## C8H16N2O2S2 (space group #14)
r²SCAN+rVV10 results
2p orbital population per C atom (occupied states): 2.7
normalized first moment of the occupied C 2p projected density of states about the VBM: -5.50 eV
1s orbital population per H atom (occupied states): 0.6
normalized first moment of the occupied H 1s projected density of states about the VBM: -5.72 eV
2p orbital population per O atom (occupied states): 4.8
normalized first moment of the occupied O 2p projected density of states about the VBM: -4.48 eV

## Eu1 P1 Se3 (space group #14)
r²SCAN+rVV10 results
ΔEf: -1.11 eV/atom

## Cd1 Cl6 In1 Pu1 (space group #163)
r²SCAN+rVV10 results
NN Cd–Cl separation: 2.64 Å
NN Pu–Cl separation: 2.73 Å
NN In–Cl separation: 3.12 Å

## Ba2Pt2Zn (space group Immm)
DFT (r2SCAN) results
NN Pt–Zn separation: 2.65 Å
NN Ba–Pt separation: 3.30 Å

## Pb3 Se4 Sr1 (space group #139)
DFT (r2SCAN) results
Eg (r2SCAN, no SOC): 0.97 eV

## Ca2CuSi (space group R3m)
r²SCAN+rVV10 results
L*: 74
a* value: -4
CIELAB b*: 5
CIELAB chroma C*: 7

## Ag4 Sc1 (space group #87)
DFT (r2SCAN) results
3d orbital population per Sc atom (occupied states): 1.9
occupied Sc 3d band centre relative to EF: -2.08 eV
4d orbital population per Ag atom (occupied states): 9.8
occupied Ag 4d band centre relative to EF: -5.07 eV

## Ba1 O6 Ta2 (space group #55)
r²SCAN shifted to the HSE06 gap results
n∞: 2.06
ε_inf: 4.26
index of refraction at 589 nm: 2.11
double refraction at long wavelengths: 0.101
birefringence at 589 nm: 0.119
Abbe number Vd: 32

## F6 Pu1 Ra1 (space group #166)
r²SCAN+U results
computed energy gap: 2.23 eV

## Hf3 Sc1 Zn4 (space group #47)
DFT (r2SCAN) results
resistivity–mean free path product along the worst axis: 23.6 ×10⁻¹⁶ Ω m²

## Nb2RhPd (space group P4/mmm)
DFT (r2SCAN) results
resistivity–mean free path product along the worst axis: 7.51 ×10⁻¹⁶ Ω m²

## Al3 Au7 Ca2 (space group #10)
DFT (r2SCAN) results
unscreened free-carrier plasma energy ħω_p: 5.58 eV
lowest unscreened intraband plasma energy over electric-field directions: 4.79 eV
first (lowest) plasmon energy: 10.64 eV
−ε1/ε2 at 633 nm: 1.5
fraction of incident sunlight absorbed by an opaque specimen: 27 %
luminous transmittance of a 10 nm thick film: 44 %

## Ga3 Ni2 Y2 (space group #12)
DFT (r2SCAN) results
bulk modulus B0: 101 GPa

## As1 Cl5 Sr4 (space group #12)
r²SCAN+rVV10 shifted to the HSE06 gap results
photon energy hν at the 1 per micron onset of direct absorption: 2.95 eV
computed onset energy in excess of the band gap Eg: 0.07 eV
photon energy hν at the 10 per micron onset of direct absorption: 3.51 eV
direct contribution to the absorption coefficient at 589 nm: 0.00 per μm
ideal solar conversion efficiency of a 0.5 micron thick PV cell without phonon-assisted absorption: 4.8 %

## K4 Se2 Sn1 Te2 (space group #62)
r²SCAN+rVV10 shifted to the HSE06 gap results
refractive index for 589 nm light polarised parallel to the a-axis: 2.40
b-axis refractive index at 589 nm: 2.24
n (E ∥ c, λ = 589 nm): 2.39

## Th2OsPt3Si4 (space group P-4m2)
hybrid DFT (HSE06) results
computed energy gap: 0.00 eV

## Ba2PtZn7 (space group P-4m2)
DFT (r2SCAN) results
average Bader charge of Ba: 1.24 e
average Bader charge of Pt: -1.11 e
average Bader charge of Zn: -0.20 e

## Sc3AgN (space group P4/mbm)
DFT (r2SCAN) results
NN Sc–N separation: 2.21 Å
NN Sc–Ag separation: 2.96 Å

## Np1 S6 Tl3 U2 (space group #12)
r²SCAN+rVV10 results
V/N: 27.0 Å^3/atom

## Hf2 Ni1 Si1 (space group #11)
DFT (r2SCAN) results
L*: 73
a* value: 5
CIELAB b*: 6
CIELAB chroma C*: 8

## C1 Fe3 Ga1 (space group #166)
DFT (r2SCAN) results
Vzz(Fe): -9.62 ×10²¹ V/m²
ηQ(Fe): 0.18
Vzz(Ga): 2.32 ×10²¹ V/m²
ηQ(Ga): 0.00
absolute value of eQV_zz/h at the gallium nucleus: 9.61 MHz
highest-frequency Ga NQR line: 4.80 MHz

## C16H8N4O4 (space group #2)
r²SCAN+rVV10 results
average Bader charge of C: 0.51 e
average Bader charge of H: 0.25 e
average Bader charge of O: -1.24 e
average Bader charge of N: -1.29 e

## Li1 Nb1 O3 (space group #12)
hybrid DFT (HSE06) results
computed energy gap: 5.17 eV
measured: Li1 Nb1 O3 (R3c): optical gap = 3.78 eV (single crystal, indirect, non-reduced crystal, optical absorption)

## As2 O8 Sr1 Zr1 (space group #164)
DFT (r2SCAN) results
absolute value of eQV_zz/h at the zirconium nucleus: 21.6 MHz
highest-frequency Zr NQR line: 6.49 MHz
Vzz(As): -9.33 ×10²¹ V/m²
ηQ(As): 0.00
absolute value of eQV_zz/h at the arsenic nucleus: 70.2 MHz
highest-frequency As NQR line: 35.1 MHz